Computed values

crystal	system	functional	remark	d$_{min}$(Ge–Ge) [Å]	longest Ge–Ge bond length [Å]	Ge–Cl bond length to the adsorbate [Å]
unpassivated germanium (100) in the p(2×2) tilted-dimer structure	surface Ge atom (bonded to 3 Ge, and to Cl of the adsorbate; 0.6 Å below the adsorbate-free surface's top heavy atom) beside intact adsorbed BCl3, θ = 0.78 nm⁻²	r2SCAN+rVV10	partly dissociated, with a bond stretched by over 18%; at best metastable, as a reacted form is lower	2.44	2.58	2.43